DFT results

adsorbate-free Mo(110), surface Mo atom (bonded to 10 Mo, and to O of the adsorbate; 0.1 Å above the adsorbate-free surface's top heavy atom; one of 6 alike) beside reacted H2O2 (split into 2 × OH (on Mo)), coverage 0.89 per nm²
functional: PBEsol ΔSCF on r²SCAN+rVV10 geometries
remark: other products may be lower
core-level Mo 3d5/2 binding energy (from the Fermi level, calibrated to one measured line): 227.82 eV
core-level Mo 3d5/2 binding-energy shift (relative to the substrate's own line): -0.08 eV